Simulation summary

GGA-PBEsol gives ordered Si2.5Ge0.5C2 [R3m] a formation energy of -0.02 eV per atom.

PET-OMAD-S+D3(BJ) (machine-learned potential) gives ordered SnS1.25Se0.75 [Cm] a formation energy of -0.50 eV per atom.

GGA-PBEsol gives Sn4ZnSe5 [I4/mmm] a formation energy of -0.40 eV per atom.

RPBE predicts that millerite (NiS) [R3m] (remark: doubtful: it includes the strain energy of another functional's geometry) has a formation energy of -0.27 eV per atom. When it is measured, the formation enthalpy is -0.425 eV/atom (millerite, 298.15 K).

PBE+D3 gives Rb2CuSbCl6 [P-3m1] (remark: doubtful: it includes the strain energy of another functional's geometry) a formation energy of -1.34 eV per atom.

GGA-PBE predicts that Tm5DyMn6Si6 [Imm2] has a formation energy of -0.50 eV per atom.

MACE-MPA-0 (machine-learned potential) predicts that Ga3AlB2N6 [Cm] has a formation energy of -0.63 eV per atom.

GGA-PBE predicts that YVB3C [Pbam] has a formation energy of -0.56 eV per atom.

revTPSS predicts that WSe3 [P-421m] (remark: doubtful: it includes the strain energy of another functional's geometry) has a formation energy of 0.10 eV per atom.

GGA-PBEsol predicts that HgCd3Zn3Se7 [R3m] has a formation energy of -0.52 eV per atom.

MACE-MPA-0 (machine-learned potential) gives KZn4AsO3 [P-6m2] a formation energy of -1.06 eV per atom.

SevenNet-l3i5 (machine-learned potential) predicts that MoHfCN [P4/mmm] has a formation energy of -0.64 eV per atom.

SevenNet-0 (machine-learned potential) gives CdSnO3 [Cm] a formation energy of -1.36 eV per atom.

PBE+U predicts that Cu5MnO4 [Aea2] has a formation energy of -0.82 eV per atom.

SCAN gives SrPbHf2O6 [P4/mmm] a formation energy of -3.26 eV per atom.

GGA-PBE predicts that RuCo [R-3m] (remark: not the ground state) has a formation energy of 0.19 eV per atom.

r2SCAN meta-GGA gives GeAs2S2Te2 [Imm2] a formation energy of 0.05 eV per atom.

PET-OMat-S (machine-learned potential) gives ZrCoNiSi2 [I-4m2] a formation energy of -0.79 eV per atom.

LAK predicts that PbAl2ZrO6 [I-42m] (remark: doubtful: it includes the strain energy of another functional's geometry) has a formation energy of -2.87 eV per atom.

PET-OMat-S (machine-learned potential) predicts that Co7Pd3 [P3m1] has a formation energy of 0.07 eV per atom.

GGA-PBE predicts that ordered WGe0.5Si1.5 [I41md] (remark: doubtful: it includes the strain energy of another functional's geometry) has a formation energy of -0.21 eV per atom.

r2SCAN+D3(BJ) predicts that ordered W0.5Mo0.5S2 [P-3m1] has a formation energy of -1.03 eV per atom.

GGA-PBEsol predicts that In4B4As3Sb5 [Pmm2] has a formation energy of 0.35 eV per atom.

GGA-PBEsol gives NaLiMo2O4 [C2/m] a formation energy of -1.93 eV per atom.

r2SCAN+rVV10 gives IrNiGe2 [P21/m] (remark: doubtful: it includes the strain energy of another functional's geometry) a formation energy of -0.34 eV per atom.

DFT-LDA gives InBSb2 [P3m1] a formation energy of 0.44 eV per atom.

PET-MAD-S 1.6 (machine-learned potential) predicts that W2N [I41/amd] has a formation energy of -0.10 eV per atom. As measured, W2N (Fm-3m) has a formation enthalpy of -17.2 kcal/mol (298 K).

PET-OMAD-S (machine-learned potential) predicts that ordered Zr0.5Ti0.5N [P-6m2] (started as P3m1) has a formation energy of -1.85 eV per atom.

SevenNet-l3i5 (machine-learned potential) predicts that Ba2Zr2SSe5 [Amm2] has a formation energy of -1.64 eV per atom.

PET-MAD-S 1.6 (machine-learned potential) gives TiNbCGe [R3m] a formation energy of -0.72 eV per atom.

r2SCAN meta-GGA gives ordered Sn0.25Si0.75O2 [P3m1] (remark: doubtful: it includes the strain energy of another functional's geometry) a formation energy of -2.56 eV per atom.

r2SCAN meta-GGA predicts that MoGa2 [P63/mmc] has a formation energy of 0.26 eV per atom.